Within r2SCAN+rVV10, D019 Ti3Ga is found to have a formation energy of -0.36 eV per atom.
Within r2SCAN+rVV10, Mg2TaN3 (space group Cmc2_1, no. 36) is found to have a formation energy of -1.30 eV per atom.
RhRuO4 (space group Cmmm, no. 65) was studied in r2SCAN, where its formation energy equals -1.10 eV per atom.
Within LDA, Sc5As4Te (space group Immm, no. 71) is found to have a formation energy of -1.44 eV per atom.
Within r2SCAN, Rh2SnAs (space group P21/c) is found to have a formation energy of -0.58 eV per atom.
Within PBEsol, Ti2ZnN (space group P6_3/mmc, no. 194) is found to have a formation energy of -1.14 eV per atom.
Within r2SCAN, BaIn2O4 (space group P6322) is found to have a formation energy of -1.95 eV per atom.
CaHgO2 (space group R-3m, no. 166) was studied in HSE06+D3, where its formation energy equals -1.83 eV per atom.